Calculated properties

r²SCAN predicts that the V_Al–C complex in CoAl (cobalt aluminide) in Pm-3m (C next to 4 Co and 1 Al) (remark: run without spin, though r2SCAN would give the crystal moments) has a closest C-Co contact of 1.89 angstrom, a closest C-Al contact of 2.06 angstrom and a C offset from the closest perfect-lattice Al position (a vacancy) of 0.97 angstrom. RPBE predicts that migration of the C interstitial in Co (cobalt) in Fm-3m (ferromagnetic, at the highest saddle for diffusion in three dimensions, C next to 6 Co) has a closest C-Co contact of 1.72 angstrom, a distance between the C atom and the closest Co site of the perfect lattice of 1.26 angstrom and a carbon hopping distance of 2.51 angstrom.